Computed values

CoI3 (R-3), 2D sheet, 1 layer thick
functional: LDA
ionisation energy: 5.56 eV

ordered Cs0.2Rb0.8F(100) slab (C2/m), 11.6-Å-thick slab
functional: r²SCAN
ionisation energy: 5.46 eV

ordered Cd0.5Zn0.5S, (110) thin film, approximately 10 Å in thickness, {21-30}-oriented in the parent hexagonal frame, selenium in place of the outermost sulfur
functional: r²SCAN
ionisation energy: 5.91 eV

Hf2TiS5Se (Cm), 2D sheet, 3-layer slab
functional: HSE06+D3
ionisation energy: 6.50 eV

BaIrGaO6 (P312), (11-20) surface, 10.4 Å film
functional: r²SCAN
ionisation energy: 5.82 eV

Ag2CdGeS4(100) slab (I-42m), 11.2-Å-thick slab
functional: HSE06
ionisation energy: 6.83 eV

Cs3AgF4(100) slab (Immm), 10.1-Å-thick slab
functional: r²SCAN
ionisation energy: 3.11 eV

BaSrSbI(11-20) slab (R3m), 9.8-Å-thick slab
functional: MS1
ionisation energy: 3.53 eV

Rb2AgNbS4(010) slab (Fddd), 10.1-Å-thick slab
functional: r²SCAN
ionisation energy: 5.04 eV

silver thioarsenate(100) slab (I-42m), 14.1-Å-thick slab
functional: LDA
ionisation energy: 5.87 eV

strontium molybdate(100) slab (Cmcm), 11.4-Å-thick slab
functional: TASK
ionisation energy: 7.68 eV

Ba4SbI5(010) slab (C2/m), 10.1-Å-thick slab
functional: optPBE-vdW
ionisation energy: 3.86 eV